Computed values

Q: What does r2SCAN give for TiO2 [P3221] (remark: doubtful: it includes the strain energy of another functional's geometry)?
A: The formation energy is -3.22 eV/atom.
In experiments on TiO2 (phase not stated), the formation enthalpy is -944.7 kJ/mol, or -3.264 eV/atom (298 K).

Q: What does SevenNet-l3i5 (machine-learned potential) give for Cd4SnSiO8 [#216] (remark: without LO-TO splitting)?
A: The highest optical phonon frequency at Γ is 733 cm^-1.

Task: estimate the PET-OMat-S (machine-learned potential) result for GaB2Al3P6 [#157].
Answer: average volume per atom 17.5 Å³ per atom

Task: estimate the PBE result for 4H-Ag [#194] (+6.75% [1-100]/[0001] shear strain).
Answer: mean nearest-neighbour distance 2.877 Å, minimum first-shell distance around Ag 2.871 Å and longest Ag–neighbour distance in the first coordination sphere 3.065 Å